{"formula": "dissociation of adsorbed MoOCl4 into adsorbed MoOCl3 and Cl on the Mo-covered, Si-terminated Mo3Si(110) surface (17.7 Mo nm⁻²)", "case": "slab cell with a surface area of 1.35 nm²", "xc": "harmonic transition-state theory on RPBE//rev-vdW-DF2", "remark": "may be too fast, as any rise to the separated fragments isn't counted", "log10 γ at 300 °C, γ = reaction probability per gas-surface collision": 0.0}
{"formula": "bare Cu(111) slab", "case": "C atom (in C4H10AlO; bonded to 3 H and C; one of 2 alike) of the adsorbed product of the step AlMe2(OiPr) → AlMe(OiPr)* + Me*, adsorbed at an areal density of 1.14/nm²", "xc": "r2SCAN on r2SCAN+rVV10 geometries", "remark": "the product may have lower forms", "ground-state Bader charge of C [e]": -0.02, "net Bader charge of the core-ionized carbon atom, core-hole charge included [e]": -1.13, "adsorbate's uptake of Bader electrons in response to core ionisation (overstates the charge transfer)": 0.47, "initial-state ΔBE(C 1s) range across like atoms (max − min) [eV]": 0.07}